compound; case; functional; remark; result
(0001) surface of α-quartz (SiO2) with 9.7 geminal silanol groups per nm²; Si atom (bonded to 2 H, and to O of the surface) of intact adsorbed SiH2, surface coverage 0.70 nm⁻²; r²SCAN on r²SCAN+rVV10 geometries; -; "net Bader charge of the silicon atom in the ground state 1.49 e; Bader atomic charge q(Si) in the core-hole final state, hole charge counted 1.24 e; ΔN_Bader of the adsorbate (core-hole state minus ground state, overestimates charge transfer) 0.35"
H–Si(110) (one Si–H bond per top-layer atom); "surface Si atom (bonded to 2 H and 2 Si; 0.2 Å above the adsorbate-free surface's top heavy atom) beside reacted ClF3 (split into Cl (on Si) and 3 × F (on Si)), surface coverage 0.80 nm⁻²"; r²SCAN on r²SCAN+rVV10 geometries; other products may be lower; "net Bader charge of the silicon atom in the ground state 1.33 e; Bader atomic charge q(Si) in the core-hole final state, hole charge counted 0.06 e"
bare β-Si3N4(10-10); "surface Si atom (bonded to 3 N, and to N of the adsorbate; 0.2 Å above the adsorbate-free surface's top heavy atom) beside intact adsorbed NH3, coverage 0.76 per nm²"; r²SCAN on r²SCAN+rVV10 geometries; -; "net Bader charge of the silicon atom in the ground state 3.09 e; Bader atomic charge q(Si) in the core-hole final state, hole charge counted 3.08 e"
(100)-oriented Si0.5Ge0.5 with a bare surface (tilted dimers, p(2×2) superstructure); "surface Si atom (bonded to Si and 2 Ge, and to F of the adsorbate; 0.5 Å below the adsorbate-free surface's top heavy atom; one of 2 alike) beside reacted WF6 (split into F5W (on Ge and Si) and F (on Si)), surface coverage 0.82 nm⁻²"; r²SCAN on r²SCAN+rVV10 geometries; "one random arrangement of the alloy; other products may be lower"; "net Bader charge of the silicon atom in the ground state 0.96 e; max–min spread in initial-state Si 2p3/2 chemical shifts among like atoms 0.20 eV"
clean NiSi(010) (Pnma setting, b the shortest axis); "surface Si atom (bonded to 4 Ni and Si, and to N of the adsorbate; 0.1 Å above the adsorbate-free surface's top heavy atom; one of 2 alike) beside reacted Ta(NMe2)5 (split into C8H24N4Ta (on Ni and Si) and C2H6N (on Ni and Si)), surface coverage 0.44 nm⁻²"; r²SCAN on r²SCAN+rVV10 geometries; "the thin slab distorts; the surface is metastable, as it has a lower form; other products may be lower"; "net Bader charge of the silicon atom in the ground state 0.92 e; Bader atomic charge q(Si) in the core-hole final state, hole charge counted 0.26 e; max–min spread in initial-state Si 2p3/2 chemical shifts among like atoms 0.10 eV"